1. In7 Pd6 Rh2 Zn1 (space group Fd-3m): r²SCAN+rVV10 K0 153 GPa
2. Mg12Zn7Al2 (space group Cmmm), (001) surface: DFT-r2SCAN surface energy 0.73 J/m2
3. As3 Lu7 Se6 (space group P-31m): DFT-r2SCAN magnetic moment per atom 0.00 Bohr magnetons per atom
4. Ge1 In14 Mg9 S32 (space group R3m): DFT-r2SCAN formation energy -1.03 eV/atom
5. CsKSi2 (space group R3), neutral K vacancy, K-rich: DFT-r2SCAN E_form 1.31 eV
6. B5 C27 Li1 N4 (space group Pmm2): DFT-r2SCAN formation energy -0.29 eV/atom
7. Si1 Te1 Th1 (001) (space group I4/mmm): r²SCAN+rVV10 work function Φ 5.10 eV
8. ordered Ta1.5Nb0.5Si (space group Cmmm): DFT-r2SCAN mean atomic volume 16.1 Å^3/atom
9. As1 Ni2 (space group P4/nmm): DFT-r2SCAN mean atomic volume 12.4 Å^3/atom
10. K1 O5 Pd1 Rb1 Te1 (space group C2/m): DFT-r2SCAN crystal density 4.27 g/cm3, signed distance to the hull of all other phases (positive above) 0 meV/atom, atomisation energy per atom 3.79 eV/atom
11. Ca3 H9 La1 (space group P3m1): DFT-r2SCAN K0 48 GPa
12. ScGaTe3 (space group R3m): r²SCAN+rVV10 magnetic moment per atom 0.00 Bohr magnetons per atom
13. Ac2InO2 (space group I4/mmm): DFT-r2SCAN mean atomic volume 26.3 Å^3/atom
14. Al1 B1 (space group Cmcm): DFT-r2SCAN mean atomic volume 9.9 Å^3/atom
15. Ba2 H6 Mg1 (space group P-3m1): r²SCAN+rVV10 mean atomic volume 14.3 Å^3/atom
16. Ca1 Sb2 Zr1 (11-20) (space group P-3m1): DFT-r2SCAN work function Φ 4.22 eV
17. B8SbAs7 (space group F-43m), (100) surface: DFT-r2SCAN (remark: may be polar) surface energy 1.47 J/m2
18. Ba2 N1 Nb2 O5 (space group P4/mmm): DFT-PBEsol crystal density 6.79 g/cm3, signed distance to the hull of all other phases (positive above) -8 meV/atom, electronic density of states at the Fermi level N(EF) 0.19 per eV per atom
19. Bi3 Sr1 Te4 (space group Pm-3m): r²SCAN+rVV10 K0 50 GPa
20. Sr6Ni2MnMo3O18 (space group P-1): DFT-r2SCAN largest local moment 3.89 μB, saturation magnetisation μ_0M_s 0.00 T, energetic preference for ferromagnetism over the lowest-lying alternative ordering -41 meV per magnetic atom
21. Cu2 Li2 Pt3 (010) (space group Ibam): DFT-r2SCAN surface energy 1.22 J/m2
22. Be1 Mg1 P4 Sn2 (space group I-4): DFT-HSE06 calculated band gap 1.88 eV
23. Bi7 Cs3 O9 Te3 (space group P6_3): DFT-r2SCAN modulus of rigidity 9 GPa, Young's modulus E 22 GPa
24. Hf5AgHg2 (space group P42/mcm): DFT-r2SCAN magnetic moment per atom 0.00 Bohr magnetons per atom